First-principles data

InGaZnO₄ (amorphous), Ga atom (bonded to 5 O; 3.79 Å from the defect) at interstitial H (charge -1; as H on metal; nearest metals Zn at 1.6 Å, In at 2.0 Å, Zn at 2.5 Å, Zn at 2.5 Å and Ga at 3.0 Å)
functional: r²SCAN
remark: such values missed their lab check; a learned potential made the glass; usually not the lowest form at this charge
⁷¹Ga C_Q: -28.2 MHz
EFG asymmetry parameter η: 0.24